DFT results

Task: estimate the GGA-PBEsol result for S-doped Σ9 (221)[1-10] symmetric tilt grain boundary of fcc Rh (1 solute atom per 0.87 nm²) (remark: the same calculation in r2SCAN missed its lab check).
Answer: solute binding energy at the most stable site relative to a substitutional site in bulk Rh, negative if bound -1.69 eV